1. Ir1 Ru1 Sc2 (space group P4/mmm), on the lattice of Sc2RuNi: HSE06 hybrid DFT theoretical E_gap 0.0 eV
2. half-Heusler ScPtSb: PBEsol0 theoretical E_gap 1.7 eV
3. Ag1 Ba1 C2 (space group P4/mmm): HSE06 hybrid DFT theoretical E_gap 0.0 eV
4. Al1 C2 Mo2 Nb1 (space group P6_3/mmc): HSE06 hybrid DFT theoretical E_gap 0.0 eV